| Compound | Case | Theory | Remark | Absolute height of the 1st of 3 peaks in the oxygen K-edge absorption spectrum [Mb] | O K-edge XANES peak height (absolute cross section, 2nd of 3 peaks) [Mb] | σ_abs at the 3rd of 3 O K-edge peaks [Mb] |
|---|---|---|---|---|---|---|
| amorphous InGaZnO₄ | O atom (neighbours Ga at 1.87 Å (which has 4 O), Zn at 1.90 Å (3 O), Zn at 1.99 Å (4 O), In at 2.36 Å (5 O); 2.94 Å from the defect) at an O vacancy (charge +2; the missing O was bonded to 1 Ga and 2 Zn; nearest metals Zn at 2.6 Å, Zn at 2.8 Å, Zn at 2.9 Å, Ga at 2.9 Å and Ga at 3.5 Å), 1 eV line broadening, absolute energy scale set by the measured peak of ZnO | r2SCAN with a full core hole | not checked against measurements; a learned potential made the glass | 1.21 | 0.76 | 0.66 |